DFT results

| Crystal | Case | Method | Remark | Result |
|---|---|---|---|---|
| hydroxylated m-ZrO2(-111), bridging OH coverage 4.5 nm⁻² | reaction O-[C6H11]* + Ru(EtCp)2 → O-Ru(EtCp)* + [C6H11]EtCp (Ru(EtCp)2 = bis(ethylcyclopentadienyl)ruthenium) at a full inhibitor layer of 3-hexyne (bound by hexyne + H* → C6H11*; 3.0 per nm²), less one molecule per cell,, 1.33 nm² cell | optB88-vdW//r²SCAN+rVV10 | not checked against measurements; from a constrained structure, not a true saddle; the reference layer relaxed to a lower form | saddle-point energy relative to the isolated reactants 2.18 eV; energy barrier with respect to the adsorbed state 3.15 eV |
| amorphous SiO2 surface with an OH density of 4.1 nm⁻² | reaction [C4H9O3P]H* + MoO2Cl2 → [C4H9O3P]MoO2Cl* + HCl at a full inhibitor layer of butylphosphonic acid (bound by BuPO3H2 + OH* → PC4H10O3* + H2O; 3.4 per nm²), 1.45 nm² cell | ωB97M-V//r²SCAN+rVV10 | not checked against measurements; one patch of a glass that a learned potential made; the slab has a lower form | saddle-point energy relative to the isolated reactants -0.48 eV; energy barrier with respect to the adsorbed state 0.46 eV |
| silicon oxycarbide (amorphous, 9 at% C, 0 at% H, model formula Si42C10O64) | reaction Si-C + HF → Si-F + H-C of one molecule with one Si-C bond, at one 1.89 Å bond picked as typical, with the attacked Si bonded to 2 O and 2 C, and the leaving C to 4 Si at angles of 82°, 112° and 120° to the bond | PBE0-D3(BJ) on r²SCAN+rVV10 geometries | barely checked against measurements; the glass is a bond-switching model; probably about 0.2 eV too low, to judge by coupled cluster on molecules | saddle-point energy (isolated molecule + pristine glass taken as zero) 2.09 eV; ΔE‡ relative to the molecule's lowest minimum beside the bond 2.36 eV |
| bare TiN(100) | reaction [C2H5O]* + Ru(PhEt)(Et-chd) → [C2H5O]Ru(PhEt)* + Et-chd (Ru(PhEt)(Et-chd) = (1-ethyl-1,4-cyclohexadiene)(ethylbenzene)ruthenium) at a full inhibitor layer of ethanol (bound by EtOH → C2H5O* + ½ H2; 6.7 per nm²), less one molecule per cell,, 1.78 nm² cell | rev-vdW-DF2//r²SCAN+rVV10 | not checked against measurements; from a constrained structure, not a true saddle | saddle-point energy relative to the isolated reactants 3.63 eV |
| bare Mo(110) | reaction MoO2Cl2 → MoO2Cl* + Cl* at a full inhibitor layer of butanal (bound by butanal → C4H7O* + ½ H2; 5.9 per nm²), 1.54 nm² cell | r²SCAN+rVV10 | not checked against measurements; from a constrained structure, not a true saddle; the inhibitors move aside, over an unknown barrier | saddle-point energy relative to the isolated reactants 0.93 eV |
| amorphous Si3N4 surface with 4.3 NH2 nm⁻² and 4.3 NH nm⁻² | reaction [C5H7O2]* + Mo(MeCp)(CO)2(NO) → [C5H7O2]Mo(MeCp)(CO)(NO)* + CO (Mo(MeCp)(CO)2(NO) = dicarbonyl(methylcyclopentadienyl)(nitrosyl)molybdenum) at a full inhibitor layer of acetylacetone (enol) (bound by Hacac + NH2* → C5H7O2* + NH3; 3.4 per nm²), less one molecule per cell,, 1.16 nm² cell | r²SCAN+rVV10 | not checked against measurements; an unconfirmed saddle; its edge-sharing tetrahedra may be unusually reactive; one patch of a glass that a learned potential made; the slab has a lower form | saddle-point energy relative to the isolated reactants 0.86 eV; energy barrier with respect to the adsorbed state 1.68 eV |
| bare Ru(0001) | reaction Ru(dmbd)(CO)3 → Ru(dmbd)(CO)3* (between the inhibitors; Ru(dmbd)(CO)3 = tricarbonyl(2,3-dimethylbutadiene)ruthenium) at a full inhibitor layer of pyridine (bound by pyridine → pyridine*; 2.5 per nm²), 1.57 nm² cell | optB88-vdW//r²SCAN+rVV10 | not checked against measurements; the inhibitors move aside, over an unknown barrier; the top may be a constrained point on the way into the layer | saddle-point energy relative to the isolated reactants 0.59 eV; energy barrier with respect to the adsorbed state 1.42 eV |
| amorphous Al2O3 surface with an OH density of 7.2 nm⁻² | reaction O-H* + MoCl5 → O-MoCl4* + HCl at a full inhibitor layer of methanethiol (bound by MeSH + OH* → CH3S* + H2O; 4.5 per nm²), less one molecule per cell,, 1.11 nm² cell | optB88-vdW//r²SCAN+rVV10 | not checked against measurements; an unconfirmed saddle; one patch of a glass that a learned potential made; the slab has a lower form | saddle-point energy relative to the isolated reactants 0.34 eV; energy barrier with respect to the adsorbed state 2.09 eV; increase in TS energy caused by the inhibitor, relative to the uninhibited surface, each at its best site 1.57 eV |